wurtzite AlP (space group P6_3mc), +1% (0001) biaxial strain; PBEsol; static dielectric constant: 10.7 [measured: unstrained AlP (F-43m): static permittivity 9.8 (300 K)]
SrCdF4 (space group R-3m), under 12 GPa pressure; PBEsol; static dielectric constant: 6.2